Simulation summary

formula & system & method & remark & log10(A/s⁻¹) at 900 °C (ZPE term included in A) \\
\hline
SiCO glass without hydrogen (carbon content 9 at.%, represented by Si$_{42}$C$_{10}$O$_{64}$) & reaction Si-O + HBr → Si-Br + H-O of one molecule with one Si-O bond, a single typical 1.67 Å bond between the attacked Si (bound to 3 O, 1 C) and the leaving O (bound to 2 Si, bond angle 131°) & transition-state theory on r2SCAN+rVV10 & not checked against measurements; the glass is a bond-switching model; no tunnelling or back reaction & 11.3 \\